Simulation summary

| formula | symmetry | system | method | remark | result |
|---|---|---|---|---|---|
| bare GaN(10-10) | - | band of the umbrella of CH3 bonded to Si (3 modes per cell) at the reacting site after the step SiMe3(NMe2) → SiMe3* + NMe2*, 1.0 nm² cell | DFT-PBEsol | not checked against measurements; the product may have lower forms; rough, from few k-points | infrared intensity per cell, sum of the two in-plane polarizations 99 km/mol |
| α-quartz silicon(IV) oxide | P3₂21 | Hf dopant on a Si site neighboring a S dopant on an O site (HfSi–SO), in its lowest form at each charge | DFT-r2SCAN | not checked against measurements | relaxation volume in charge state +1 with the Fermi level at the valence band maximum 25.0 Å^3; V_rel (q = +1, EF = CBM) 39.9 Å^3 |
| zinc-blende ZnSe | F-43m | Al on Zn's site next to interstitial H, charge 0, C3v symmetry | PBEsol at r2SCAN's lattice | - | bond length r(Al–H) at the defect centre (64-site cell, one-point Brillouin-zone sampling) 1.649 Å |
| monoclinic hafnium(IV) oxide | P2₁/c | Y dopant on a Hf site neighboring the Li interstitial (Y_Hf–Liᵢ), charge 0 | DFT-r2SCAN | such values missed their lab check | O 1s binding energy shift relative to defect-free bulk in the initial-state approximation (single atom 0.4 Å from the defect centre) -0.10 eV; O 1s binding energy shift relative to defect-free bulk in the initial-state approximation (single atom 2.5 Å from the defect centre) -0.05 eV; O 1s binding energy shift relative to defect-free bulk in the initial-state approximation (single atom 2.6 Å from the defect centre) 0.08 eV; O 1s binding energy shift relative to defect-free bulk in the initial-state approximation (single atom 2.8 Å from the defect centre) -0.09 eV; O 1s binding energy shift relative to defect-free bulk in the initial-state approximation (single atom 2.9 Å from the defect centre) -0.23 eV; O 1s binding energy shift relative to defect-free bulk in the initial-state approximation (single atom 3.0 Å from the defect centre) 0.20 eV |
| hexagonal lanthanum sesquioxide | - | Al dopant on a La site neighboring an O vacancy (AlLa–VO), charge +1, at a 6-fold site of O, C1 but nearly Cs symmetry, local vibrational mode: the highest of 4 | HSE06 at r2SCAN's lattice | its lab check passed, but had no case like this | ω_harm 668 cm⁻¹ |
| Ge(100)-(2×1) with one OH and one H coadsorbed on each dimer in a non-alternating arrangement along the row | - | In atom (in C2H6In; bonded to 2 C, and to 2 O of the surface) of reacted InMe3 (split into C2H6In (on O) and CH3 (on Ge)), coverage 0.78 per nm² | r2SCAN+rVV10 | other products may be lower | d_In-C 2.14 Å; shortest In–O bond length to the surface 2.15 Å; length of the longest bond from indium to surface oxygen 2.29 Å; z − z(top heavy atom of the adsorbate-free surface) 1.0 Å |
| perovskite-type BaTiO₃/BaZrO₃ superlattice with (111) interfaces | - | 3 and 1 cation planes in turn, stress-free, space group Cm, pseudocubic axes a ≤ b ≤ c | r2SCAN+rVV10 | not checked against measurements; functionals give different space groups | average polar shift of Ti in the a direction 0.059 Å; average polar shift of Ti in the b direction 0.066 Å; average polar shift of Ti in the c direction 0.093 Å |
| the aqueous conversion of [La(H2PO4)2(H2O)6]⁺ (square antiprismatic, singlet, ligand bound by 2 phosphoryl O, protonated at phosphoryl O ×4) to [La(H2PO4)2(H2O)6]⁺ (capped square antiprismatic, singlet, ligand bound by 3 phosphoryl O, protonated at phosphoryl O ×4) | - | ligand, in any protonation state: phosphate | ωB97M-V/SMD//B3LYP-D4 with 12 explicit outer waters and a learned potential's vibrations | not checked against measurements; unsure by about 10 kJ/mol | standard Gibbs free energy change at 25 °C 34.0 kJ mol⁻¹ |
| protolytic elimination of HCl from SiHCl₂OCH₃ + CH₃OH to form SiHCl(OCH₃)₂ in the gas phase | - | - | PW6B95-D3(BJ)//ωB97X-D3(BJ) | - | ΔH_rxn at 298 K -15.2 kJ mol⁻¹ |
| bare rutile TiO₂(110) | - | ordered monolayer of the carboxylic acid C3H6O2 (R-COOH → RCOO* + H*, R = ethyl, H* on a surface anion) | optB88-vdW on rev-vdW-DF2 geometries | not checked against measurements; sensitive to the slab's thickness; a small difference, which magnifies errors; at one density or more, protons moved, so the layer isn't quite the equation's product | incremental reaction energy per added molecule (2.61 → 3.49 nm⁻², negative if exothermic) -1.6 eV |
| amorphous InGaZnO₄ with 6.9 OH/nm² | - | band of the O-H stretch of weakly hydrogen-bonded OH bonded to Ga (one mode per cell) at the reacting site after the step O-H* + AlMe3 → O-AlMe2* + CH4, 1.2 nm² cell | rev-vdW-DF2 | one small patch, and a learned potential made the glass; the product may have lower forms | average length of the stretching bonds 0.975 Å |
| c-diindium trioxide | - | Ti dopant on an In site neighboring an O interstitial (Ti_In–Oᵢ), charge -1, on the In site with 6 O at 2.13 to 2.23 Å, atom: Ti with 7 O at 1.81 to 2.61 Å, part of the defect | r2SCAN ΔSCF | such values missed their lab check, which had only other elements | Ti 2p binding energy minus that of titanium substituting for indium in charge state +1 -1.15 eV; initial-state term of ΔEB(Ti 2p) (reference: Ti on the In site, defect charge +1) -1.24 eV; final-state contribution to the Ti 2p core-level shift relative to Ti on the In site in charge state +1 0.09 eV |